At the r²SCAN+rVV10 with HSE06 band edges level, the cubic PtP₂(110)/trigonal Ge₃N₄(101̄0) heterointerface shows a valence offset (film less substrate) of 0.724 eV and a conduction offset (film less substrate) of -1.34 eV. At the r²SCAN+rVV10 with HSE06 band edges level, the tetragonal PbTiO₃(100)/tetragonal ZrSiO₄(100) heterointerface shows a valence offset (film less substrate) of 1.41 eV and a conduction offset (film less substrate) of -2.23 eV. According to r²SCAN+rVV10 with HSE06 band edges, the rhombohedral TlErS₂(0001)/monoclinic La₂SiO₅(100) heterointerface (remark: 4f levels left out) has a valence offset (film less substrate) of 2.87 eV and a conduction offset (film less substrate) of -1.55 eV. According to r²SCAN+rVV10 with HSE06 band edges, P-4m2 HgCdTe2(001) [zincblende (100)] on R-3m AgInO2(01-12) has a valence offset (film less substrate) of 1.05 eV and a conduction offset (film less substrate) of -0.131 eV. At the r²SCAN+rVV10 with HSE06 band edges level, the trigonal BaMg₂As₂(101̄1)/trigonal B₂O₃(011̄1) heterointerface shows a valence offset (film less substrate) of 4.55 eV and a conduction offset (film less substrate) of -2.39 eV. At the r²SCAN+rVV10 with HSE06 band edges level, F-43m InP(110) on R-3m Ca2PI(10-14) shows a valence offset (film less substrate) of 0.364 eV and a conduction offset (film less substrate) of -0.579 eV. At the r²SCAN+rVV10 with HSE06 band edges level, the tetragonal ZnSnP₂(110)/cubic DyNiSb(110) heterointerface (remark: 4f levels left out) shows a valence offset (film less substrate) of -0.494 eV and a conduction offset (film less substrate) of 0.791 eV. At the r²SCAN+rVV10 with HSE06 band edges level, the cubic BP(110)/orthorhombic GdScO₃(100) heterointerface (remark: 4f levels left out) shows a valence offset (film less substrate) of 3.09 eV and a conduction offset (film less substrate) of -1.24 eV.